crystal  case  functional  remark  result
an O vacancy with added NH near the interface of amorphous HfO2 on amorphous SiO2  1.2 Å into the amorphous HfO2 from interface 1  HISS  one site in one model; a metastable level in HSE06; the passivant doesn't stay bonded at the defect; the defect moves or rebonds away from this site; includes a wider rearrangement of the stack; an unsure charge correction; its depth differs with its charge; the same calculation in HSE06 missed its lab check  Fermi level above the amorphous HfO₂ VBM at which charge states +5 and +4 have equal formation energy 2.95 eV
O_i near the a-HfO₂/a-Al₂O₃ interface  1.8 Å into the amorphous HfO2 from interface 1, bonded to 2 Al + 1 O at charge +2, bonded to 4 Al at charge -2  DFT (r2SCAN)  one site in one model; one charge is only metastable; the glass itself may hold the carrier; the defect moves or rebonds away from this site; its depth differs with its charge; the same calculation in HSE06 missed its lab check  Fermi level above the amorphous HfO₂ VBM at which charge states +2 and 0 have equal formation energy -0.08 eV; Fermi level above the amorphous HfO₂ VBM at which charge states +1 and 0 have equal formation energy -0.18 eV